Simulation summary

At the r²SCAN level, Ni₂Cu₂Ga (#12) shows a second-order elastic constant C11 of 261 GPa, a second-order elastic constant C12 of 168 GPa, a second-order elastic constant C13 of 118 GPa, a second-order elastic constant C22 of 230 GPa, a second-order elastic constant C23 of 148 GPa and a second-order elastic constant C33 of 269 GPa.

At the r²SCAN level, Mg₃TiPt₄ (#123) shows a magnetisation μ0M of 0.066 T and a spin polarisation at the Fermi level of 25 %.